Compound & Case & Theory & Remark & Result \\
\hline
bare TiN(100) slab & reaction RuO4 → RuO3* + O* at a full inhibitor layer of 1,3-dimethylimidazol-2-ylidene (bound by IMe → C5H7N2* + ½ H2; 3.4 per nm²), less one molecule per cell,, 1.78 nm² periodic slab model & r2SCAN+rVV10 & not checked against measurements; from a constrained structure, not a true saddle; its electronic state is in doubt; other bonds change too & apparent barrier (transition state vs. separated reactants) -7.89 eV; ΔE_TS = E_TS(with inhibitor) − E_TS(without inhibitor), best site on each surface -0.90 eV \\
a-HfO2 with an OH site density of 6.7 sites/nm² & reaction C4H10O3P* + H2O → BuPO3H2 + OH* at a full inhibitor layer of butylphosphonic acid (bound by BuPO3H2 + OH* → PC4H10O3* + H2O; 3.3 per nm²), 1.19 nm² periodic slab model & rev-vdW-DF2//r2SCAN+rVV10 & r2SCAN+rVV10 missed its lab check on layers' densities and losses; one patch of a glass that a learned potential made; the saddle may be that of another motion & apparent barrier (transition state vs. separated reactants) 0.15 eV \\
methylated amorphous SiO2 as a model for SiOCH, with 2.8 Si–CH3 nm⁻² and 1.4 OH nm⁻² & reaction [CHO2]* + Ru(EtCp)2 → EtCp* + [CHO2]Ru(EtCp) (Ru(EtCp)2 = bis(ethylcyclopentadienyl)ruthenium) at a full inhibitor layer of HCOOH (bound by HCOOH + OH* → CHO2* + H2O; 1.4 per nm²), 1.45 nm² periodic slab model & optB88-vdW//r2SCAN+rVV10 & not checked against measurements; from a constrained structure, not a true saddle; one patch of a glass that a learned potential made; the slab may have a lower form & apparent barrier (transition state vs. separated reactants) 2.37 eV; reaction barrier from the adsorbed state 3.28 eV \\
bare tungsten(110) & reaction Mo(NtBu)2(NMe2)2 → Mo(NtBu)2(NMe2)* + NMe2* (Mo(NtBu)2(NMe2)2 = bis(tert-butylimido)bis(dimethylamido)molybdenum) at a full inhibitor layer of ethanol (bound by EtOH → C2H5O* + ½ H2; 6.7 per nm²), less one molecule per cell,, 1.48 nm² periodic slab model & rev-vdW-DF2//r2SCAN+rVV10 & not checked against measurements; its electronic state is in doubt; the reference layer relaxed to a lower form & apparent barrier (transition state vs. separated reactants) 2.42 eV; reaction barrier from the adsorbed state 3.12 eV; ΔE_TS = E_TS(with inhibitor) − E_TS(without inhibitor), best site on each surface 7.17 eV \\
bare Ru(0001) & reaction HfCl4 → HfCl3* + Cl* at a full inhibitor layer of (dimethylamino)trimethylsilane (bound by SiMe3(NMe2) → SiC5H14N* + ½ H2; 1.9 per nm²), less one molecule per cell,, 1.57 nm² cell & rev-vdW-DF2//r2SCAN+rVV10 & not checked against measurements & apparent barrier (transition state vs. separated reactants) -1.99 eV; reaction barrier from the adsorbed state 0.68 eV; ΔE_TS = E_TS(with inhibitor) − E_TS(without inhibitor), best site on each surface 0.33 eV; reaction energy from the separated reactants to the adsorbed products -2.43 eV \\
β-Si3N4(0001) surface with 6.0 NH2/nm² and 6.0 NH/nm² & reaction N-H* + HfCl4 → N-HfCl3* + HCl (first ligand exchange), 1.50 nm² simulation cell & r2SCAN+rVV10 & this method missed its lab check on barriers; a lower path may exist & apparent activation energy (TS relative to the separated reactants) -0.45 eV; ΔE‡_rev (referenced to an intermediate) 0.76 eV \\
a-Al2O3 with an OH site density of 7.2 sites/nm² & reaction HBpin → B(pin)* + H* (HBpin = pinacolborane), 1.11 nm² periodic slab model & HSE06-D3(BJ)//r2SCAN+rVV10 & r2SCAN+rVV10 missed its lab check on barriers; one patch of a glass that a learned potential made; the slab has a lower form & apparent barrier (transition state vs. separated reactants) -0.51 eV \\